## Co₂PtSiGe [#38], at 4 GPa
GGA-PBEsol results
DOS near EF (about ±0.4 eV): 0.793 states/eV per atom
largest atomic spin magnetic moment: 0.848 Bohr magnetons

## Ru₂Ir₉Co [#123], (100) biaxial strain, ε = -1%
GGA-PBEsol results
DOS near EF (about ±0.4 eV): 0.974 states/eV per atom
electron spin polarization in an energy window around EF: -0.22 %
energy difference ΔE with respect to the unstrained lattice: 5.928 meV per atom
average in-plane stress (tensile positive): -6.989 GPa